Calculations on Sr2Ca3Bi2O2 [P-4m2, #115] with MS2 (remark: doubtful: it includes the strain energy of another functional's geometry) yield a mixing enthalpy with respect to P4/mmm Sr5Bi2O2 and P4/mmm Ca5Bi2O2 of 9.662 meV atom⁻¹.